| Formula | Symmetry | System | Functional | Remark | Result |
|---|---|---|---|---|---|
| TaSb | P6̄m2 | - | r2SCAN+rVV10 | - | volume 20.8 Å³/atom |
| La₂AsH₃ | P3̄m1 | temperature: 300, bands: hse06, carriers: holes, doping: 19 | perturbation theory (r2SCAN) | - | electronic permittivity, as AMSET was given it 9.6 |
| RbCu₂S₂ | Pnnm | - | rev-vdW-DF2 | - | density 3.69 g/cm³; energy above competing phases 77 meV/atom; states at Fermi level 0.43 per eV per atom |
| AgFeSe₂ | P4̄m2 | - | r2SCAN, averaged at 300 K | - | mean hole mass 1.03 mₑ |
| YAuSn | P6₃mc | - | phonons alone in PBEsol, at 300 K | - | mean free path of electrons at 300 K 28.2 nm |
| CoBeAl | I4mm | - | r2SCAN | - | formation energy -0.32 eV/atom |
| Zr₂SiN | P6₃/mmc | - | r2SCAN | - | resistivity at 300 K of a square wire 8 nm wide in r2SCAN 32.9 μΩ cm |
| Li₄Ca₃Si₂N₆ | C2/m | - | r2SCAN | without LO-TO splitting | highest zone-center phonon 894 cm-1 |
| CaMoB₄ | P6/mmm | - | r2SCAN | - | resistivity at 300 K 14.8 μΩ cm |
| CuScS₂ | R3̄m | - | r2SCAN | - | density 3.30 g/cm³; cohesive energy 4.86 eV/atom |
| YZnAsO | R3̄m | temperature: 300 | Boltzmann equation in PET-MAD (on a structure that the potential relaxed and DFT didn't) | - | mean lattice thermal conductivity at 300 K by the Boltzmann equation in a learned potential 5.40 W/(m K); lattice thermal conductivity in its best direction at 300 K by the Boltzmann equation in a learned potential 6.00 W/(m K); lattice thermal conductivity in its worst direction at 300 K by the Boltzmann equation in a learned potential 4.00 W/(m K); ratio of the best direction's lattice thermal conductivity to the worst's at 300 K by the Boltzmann equation in a learned potential 1.50; mean lattice thermal conductivity with one isotope of each element at 300 K by the Boltzmann equation in a learned potential 5.40 W/(m K); mean width of the phonons, as a share of their frequency, at 300 K by the Boltzmann equation in a learned potential 2.7 % |
| Ca2PdBN2 | P4/mmm | - | r2SCAN | - | density 4.28 g/cm³; energy above competing phases 279 meV/atom; cohesive energy 4.93 eV/atom; states at Fermi level 0.35 per eV per atom |